Simulation summary

When the initial uptake of MoF6 with no inhibitor on clean Ir(111) vs. a-Si$_{3}$N$_{4}$, σ(NH$_{2}$) = 4.3 nm⁻², σ(NH) = 4.3 nm⁻² (P$_{prec}$ = 10 Pa) is calculated with transition-state theory on r2SCAN+rVV10 (no better than guessing on published processes) (remark: this method missed its lab check on sticking probabilities; first steps on ideal surfaces, not a film's selectivity; one patch of a glass that a learned potential made; the limits are for a further step that takes 1 s or no time; the slab has a lower form; this approach missed its lab check on selectivity; uptake on Ir(111) is rough), the lower limit of log10 r$_{uptake}$(Ir(111)) − log10 r$_{uptake}$(Si$_{3}$N$_{4}$) at 250 °C is -9.4, the lower limit of log10 r$_{uptake}$(Ir(111)) − log10 r$_{uptake}$(Si$_{3}$N$_{4}$) at 400 °C is -10.1, the lower limit of log10 r$_{uptake}$(Ir(111)) − log10 r$_{uptake}$(Si$_{3}$N$_{4}$) at 550 °C is -10.3, the upper estimate of log10 of the uptake rate on Ir(111) relative to Si$_{3}$N$_{4}$ at 250 °C is 0.2, the upper estimate of log10 of the uptake rate on Ir(111) relative to Si$_{3}$N$_{4}$ at 400 °C is 1.0 and the upper estimate of log10 of the uptake rate on Ir(111) relative to Si$_{3}$N$_{4}$ at 550 °C is 1.5.